Simulation summary

Crystal	Symmetry	System	Method	Remark	Result
undercoordinated Si site (three C neighbors, one dangling bond) to which F has been added near the boundary between Al2O3 and 4H-SiC(0001)	-	0.9 Å from the Al2O3/4H-SiC(0001) Si-face interface (interface 1), on the 4H-SiC side	HSE	one site in one model; the site was built around H, so may be tight; a lower structure may be missing; not checked against measurements	binding energy (positive if bound) relative to interstitial F 4.8 Å into the 4H-SiC (Fermi level at the VBM of 4H-SiC) 4.55 eV
one Rh atom on free-standing monolayer 1H-MoS2 with one S vacancy in the upper face, at 2% biaxial tension	-	-	RPBE on r²SCAN+rVV10 geometries	not checked against measurements	barrier to pass through the sheet from where it lands (from above) 3.79 eV; barrier to pass through the sheet from where it lands (from below) 2.27 eV
layered perovskite Sr4Ti3O10 (Ruddlesden-Popper) with 1 Al and 1 Nb in place of Ti for every 2 formula units	-	lowest arrangement found, stress-free, space group Cmmm	HSE06 on r²SCAN+rVV10 geometries	not checked against measurements	calculated band gap 3.44 eV
silicon (Si)	Fd-3m, cubic	ordered Sb-for-Si substitution (1 per 16 Si sites), charge-neutral Si15Sb cell with F-43m symmetry, sheared on the (111) plane in the [11-2] direction, remaining stresses relaxed to zero	r²SCAN	-	distance between the Si-Si neighbours that the load stretches most (at 17.5% shear strain) 2.398 Å; distance between the Si-Si neighbours that the load stretches most (at 21% shear strain) 2.407 Å; distance between the Si-Si neighbours that the load stretches most (at 24.5% shear strain) 2.418 Å; distance between the Si-Si neighbours that the load stretches most (at 28% shear strain) 2.428 Å; distance between the Si-Si neighbours that the load stretches most (at 31.5% shear strain) 2.437 Å; distance between the Si-Si neighbours that the load stretches most (at 35% shear strain) 2.450 Å
a-InGaZnO4 (cooled at 270 K/ps) with interstitial F	-	site of a twofold-coordinated fluoride anion at charge -1, F–Ga and F–In distances of 2.06 and 2.21 Å respectively, Fermi energy at the conduction band edge, with respect to ½F2	HSE	a learned potential made the glass; not checked against measurements; one site in one model; includes a lasting rearrangement of the glass	formation energy (charge -1) -2.98 eV
aqueous hydrolysis of the Si–O bond in the Ga silicate model cluster Si(OH)3-OGa(OH)2(H2O) with the assistance of H3PO4	-	extra explicit waters: 3, etchant: 1 M, mechanism: associative	r²SCAN-D4/SMD//B3LYP-D4	this method missed its lab check; in ωB97M-V/SMD it lies below a neighboring minimum, so is no barrier from that side; includes the metal's uptake of water; the metal may hold too few waters; forms with a further bridge, which can be much lower, were left out	Gibbs energy of the first transition state relative to the separated reactants (Si-O forms, 25 °C) 32.3 kJ/mol
zinc-blende GeSi	F-43m	Ag on Ge's site	HSE	a charge may not be stable	lowest stable charge -2 e
pair of neutral Rb and Cs atoms in vacuum	-	collision: head-on, energy: CM frame, electronic state: lowest found	scalar-relativistic MP2	not checked against measurements	distance of closest approach (at 1000 eV) 0.703 Å; distance of closest approach (at 3000 eV) 0.4942 Å
the aqueous oxidation of the Si-H bond of Si(SiH3)(NH2)(OH)-H (a cluster model of silicon with nitrogen) by H2O2	-	3 further explicit waters, etchant at 1 mol/L, multistep oxidation	r²SCAN-D4/SMD//B3LYP-D4	this method missed its lab check	Gibbs energy of the product complex relative to the separated reactants (25 °C) -435.4 kJ/mol
quartz (silica)	P3221, trigonal	C_O center, charge +1, spin 1/2, about C1 symmetry, nucleus: O with 2 Si at 1.61 Å, 2.84 Å from the atom with the most spin	HSE	this charge is never the stable one	net p spin on the atom (in its PAW sphere) 0.016 electrons
InP	F-43m	in shear on (001) along [110], other stresses relaxed	r²SCAN	-	distance between the In-P neighbours that the load stretches most (at 17.5% shear strain) 2.650 Å; distance between the In-P neighbours that the load stretches most (at 21% shear strain) 2.676 Å; distance between the In-P neighbours that the load stretches most (at 24.5% shear strain) 2.706 Å; distance between the In-P neighbours that the load stretches most (at 28% shear strain) 2.740 Å; distance between the In-P neighbours that the load stretches most (at 31.5% shear strain) 2.787 Å; distance between the In-P neighbours that the load stretches most (at 35% shear strain) 2.833 Å
Ta(NMe2)5 adsorbed on Mo(110), with half a layer of O in threefold hollows (2×1)	-	coverage 0.89 per nm², intact	r²SCAN+rVV10	not checked against measurements; at best metastable, as a reacted form is lower in r2SCAN+rVV10	adsorption energy (negative if bound) -1.45 eV
Cl⁻ production by DEA to gas-phase PF2Cl with PF2 as the neutral fragment	-	-	PBE0-D3(BJ)//ωB97X-D3(BJ)	not checked against measurements	thermochemical threshold energy at 0 K 0.13 eV
copper (Cu)	Fm-3m, cubic	O on an interstitial site at the 90° (edge) 1/2⟨110⟩ dislocation, b = 1/2⟨110⟩, line direction ⟨112⟩, slip plane (111), defect spacing of 8.7 Å along the line	GGA-PBEsol	the same calculation in r2SCAN missed its lab check	binding energy to the dislocation (positive if they attract) 0.60 eV
gaseous AsEt2	-	name: diethylarsenic	r²SCAN-D4//ωB97X-D3(BJ)	not checked against measurements	vertical ionization energy 7.88 eV; vertical electron affinity 0.57 eV; adiabatic electron affinity 0.74 eV; anion vertical detachment energy 0.76 eV
wurtzite AlN doped with 16.7% B on the cation sites	-	unstressed, disorder represented by a single Al40B8N48 quasirandom cell	GGA-PBEsol	the same calculation in HSE06 missed its lab check	calculated band gap (counting any defect levels) 4.23 eV
amorphous In-Zn oxide (In:Zn = 1:2)	-	O atom (bonded to 1 In and 3 Zn; 2.73 Å from the defect) at interstitial H (charge +1; as a hydroxyl; nearest metals Zn at 2.3 Å, Zn at 2.4 Å, In at 2.4 Å, Zn at 2.4 Å and In at 2.8 Å)	r²SCAN	not checked against measurements; a learned potential made the glass; without the cell's charged background, about 0.2 eV higher per unit of positive charge; with the core hole its sign may differ	initial-state O 1s binding-energy shift (relative to its element's mean in the defect-free film) 0.18 eV; initial-state O 1s binding-energy shift (relative to the same atom without the defect) 0.13 eV
tungsten disilicide (WSi2)	I4/mmm, tetragonal	freestanding [110]-oriented nanowire, 0.95 nm in diameter,, 24-atom W8Si16 repeat unit	r²SCAN	this method missed its lab check on elements' work functions; partly reconstructed from the ideal cut	work function 4.35 eV
a parallel bilayer of GaSe-type AlS on H-MoTe2 in AbA CaaC stacking	-	sites lettered from the bottom, anions in capitals, strained to a common lattice	HSE06 on r²SCAN+rVV10 geometries	not checked against measurements	calculated band gap 1.23 eV
gas-phase dissociative ionization e⁻ + In(dmp) → In⁺ + dmp + 2 e⁻	-	dmp: 3-dimethylaminopropyl	CCSD(T)//ωB97X-D3(BJ)	not checked against measurements	thermochemical threshold energy at 0 K 8.28 eV
aluminum arsenide (AlAs)	-	O_As center, charge state -1, off-center O, free-carrier scattering neglected	PBEsol (partly with r²SCAN force constants) + T-matrix and Boltzmann transport	the same calculation in r2SCAN missed its lab check on dopants that give free carriers; the defect's scattering is probably a little low	threshold defect concentration (lowering the lattice thermal conductivity at 300 K by 10%) 4.4e+18 cm⁻³; threshold defect concentration (lowering the lattice thermal conductivity at 300 K by 50%) 5.4e+19 cm⁻³
F-terminated monoclinic HfO2(001) (7.6 bridging F/nm²)	-	surface F atom (bonded to 2 Hf; level with the surface's top heavy atom; one of 4 alike)	r²SCAN+rVV10	one of several forms of this termination; the surface is metastable, as it has a lower form	shortest bond length F-Hf 2.09 Å; longest bond length F-Hf 2.12 Å
Si46N32C26H28 model of a-SiCN:H at 21 at% H	-	reaction Si-N + NH3 → Si-NH2 + H-N of one molecule with one Si-N bond, one typical 1.81 Å Si–N bond, bonded neighbours: 3 N and 1 C for the target Si, 3 Si for the outgoing N, whose back-bonds lie at 113° and 121° to the bond	r²SCAN+rVV10	this method missed its lab check on reaction energies; the glass is a bond-switching model; other bonds change too; this glass's gap and easiest reactions may be those of defects	reaction energy (from the free gas and the empty glass, negative if favourable) 1.72 eV
the first transition state in the aqueous cleavage of the Si-H bond of Si(OH)3-H by OH⁻	-	3 further explicit waters, etchant at 1 mol/L, associative path; at this point: Si-O forms	ωB97M-V/SMD//B3LYP-D4	-	Si-H Wiberg bond order (bond to the leaving group) 0.82; intrinsic atomic orbital charge on the central Si 1.66 e; intrinsic atomic orbital charge on the leaving H -0.24 e; Si-O Wiberg bond order (forming bond) 0.17
one NO molecule on a substrate-free single-layer h-BN nanosheet with a triangular N-centered tetravacancy lined by 6 O atoms in place of the original rim atoms	-	at the top of the permeation barrier	RPBE-D3(0) on r²SCAN+rVV10 geometries	-	net spin moment 1 μB
CH2C(C)NH2 adsorbate on Co(0001)	-	-	rev-vdW-DF2	-	net Bader charge on the adsorbate -0.62 e; work function change on adsorption (one adsorbate per 0.85 nm²) -0.93 eV; highest harmonic wavenumber of the adsorbate 3532 cm-1
reaction Ru(CH3C(O)CC(CH3)O)(acac)* → Ru(acac)* + CH3C(O)CC(CH3)O* on Ru/Si-terminated CsCl-type RuSi(110)	-	acac: acetylacetonate	rev-vdW-DF2	this method missed its lab check; the saddle has no imaginary mode on a rigid slab	activation barrier from the adsorbed reactant 1.06 eV
cyclo[CH(SiCl2)CHCHCHCH] adsorbed on Si-terminated Mo3Si(110)	-	-	rev-vdW-DF2	this method missed its lab check	formation energy (against HCl(g), SiH4(g), CH4(g) and H2(g)) 2.13 eV
amorphous Si3N4 with 4.3 NH2 and 4.3 NH per nm²	-	etch step (*N)2(*NH)SiF + HF(g) → (*N)2SiF2 + *NH2 (HF breaking the Si-N back bond (to *NH)), at the Si that starts bonded to F at 1.61, N at 1.70, N at 1.78 and N at 1.82 Å, whose 1.70 Å bond breaks, 1.16 nm² cell	HSE06-D3(BJ)//r²SCAN+rVV10	one patch of a glass that a learned potential made; one site of one small amorphous model; the surface is metastable, as it has a lower form	calculated gap of the thin slab with its surface states (before the step) 4.58 eV; highest occupied level of the slab (before the step, relative to vacuum) -5.38 eV; lowest unoccupied level of the slab (before the step, relative to vacuum) -0.80 eV
gaseous YI	-	name: yttrium monoiodide	ωB97M-V//ωB97X-D3(BJ)	not checked against measurements; probably a little low, as the bonds to iodine come out too short	vertical electron affinity 0.55 eV; anion vertical detachment energy 0.77 eV
Ba3 Pb5	Cmcm, orthorhombic	r²SCAN geometry, b < a < c setting	LAK + Boltzmann transport with a constant mean free path	the same calculation in r2SCAN missed its lab check	apparent carrier density from the size of the mean Hall coefficient at 295 K 4.14 ×10²² cm⁻³; Hall mobility at 295 K per nm of mean free path 0.390 cm²/(V s)
an extra Mo atom in amorphous Ni55W45	-	relaxed from the largest voids, mean over sites	r²SCAN	not checked against measurements; a learned potential made the glass	solution energy (against bulk Mo) 0.70 eV